ωB97M-V/SMD//B3LYP-D4 gives the hydrolytic cleavage of the Si-O bond in aqueous Si(CH<sub>3</sub>)(OH)<sub>2</sub>-OSiH<sub>3</sub> (a cluster representing a low-k OSG dielectric) (pure water, 6 explicit water molecules added, direct adduct-free alternative to the lowest pathway identified) (remark: this method missed its lab check) a ΔG‡(25 °C, largest rise from reactants or any earlier minimum) of 109.8 kJ/mol.
RPBE on r²SCAN geometries gives Li on Ti's site in Ti (P63/mmc) (remark: not checked against measurements) a dissolution energy of Li, referenced to bulk Li of 0.85 eV.
HSE06 on r²SCAN geometries gives substitutional W on the Si site at the Si-core 90° Shockley partial in the basal plane of hexagonal SiC (silicon carbide) (P6<sub>3</sub>mc, #186) (4H polytype, Burgers vector 1/3⟨1-100⟩, line along ⟨11-20⟩, glide plane (0001), core structure: glide set, with the double-period reconstruction, one defect per 12.3 Å of line) (remark: not checked against measurements) a most stable charge state at the dislocation core with the Fermi level at mid-gap of 0.00 e, a most stable charge state in the bulk with the Fermi level at mid-gap of 1 e, a core-site defect level (+2/+1) above bulk E<sub>v</sub> of 0.67 eV, a core-site defect level (+1/0) above bulk E<sub>v</sub> of 1.56 eV, a core-site defect level (0/-1) above bulk E<sub>v</sub> of 2.74 eV and a bulk defect level (+2/+1) above E<sub>v</sub> of 1.03 eV.
LC-ωPBE-D3(BJ)/SMD//B3LYP-D4 gives the Si-O bond-breaking step in wet etching of low-k SiCOH (modeled by the Si(CH<sub>3</sub>)<sub>2</sub>(OH)-OSi(OH)<sub>3</sub> cluster) by aqueous H<sub>2</sub>F<sub>3</sub>⁻ (3 additional explicit water molecules, 1 M etchant, associative mechanism) (remark: this method missed its lab check; the change with temperature is unreliable) a lg(k/s⁻¹) per bond from Eyring theory at 80 °C and c(etchant) = 1 mol/L of 0.1.
HSE06 hybrid DFT gives Ga on Al's site next to Hf on Al's site in theta-Al2O3 (C2/m) (charge 0, spin 1/2, on the Al site with 4 O at a mean 1.77 Å and the Al site with 6 O at a mean 1.93 Å, about C1 symmetry, nucleus: O with 2 Al at 1.77 to 1.83 Å and 1 Hf at 2.03 Å, 2.03 Å from the atom with the most spin) (remark: this charge is never the stable one) an isotropic ¹⁷O HFCC of -27.2 MHz, an anisotropic ¹⁷O hyperfine coupling constant b (A∥ = a + 2b) of -7.12 MHz, a ¹⁷O NQCC of -1.50 MHz, an asymmetry parameter η of 0.38, an integrated spin magnetization in the atom's Voronoi volume of 0.068 electrons and a PAW-sphere s spin population of the atom of 0.003 electrons.
HSE06 on r²SCAN geometries predicts that an ordered alloy with B on 1 of 4 Al sites in AlN (P63mc) (wurtzite structure, neutral Al3BN4 cell of symmetry Cm, B fills whole (0001) planes, in shear on (10-10) along [-12-10], other stresses relaxed) (remark: not checked against measurements; the cell distorts with no load, and only one orientation of that was followed; B has broken a bond, so the cell is no longer wurtzite; earlier instabilities weren't tested) has an ideal shear strength τ<sub>max</sub> (estimated at the strain where the r2SCAN stress peaks) of 11.8 GPa.
G0W0@ωB97X-D3(BJ)//ωB97X-D3(BJ) gives gaseous CCl2Br2 (name: dibromodichloromethane) a binding energy of the occupied level numbered 7 from the HOMO, degenerate sets counted once of 15.9 eV and a binding energy of the occupied level numbered 8 from the HOMO, degenerate sets counted once of 16.2 eV.
HSE06 hybrid DFT gives a nearest-neighbor v<sub>Ge</sub>–Hf<sub>Ge</sub> pair in hexagonal germanium dioxide (minimum-energy configuration at every charge state) (remark: not checked against measurements) a (0/-1) CTL above the VBM of 2.82 eV.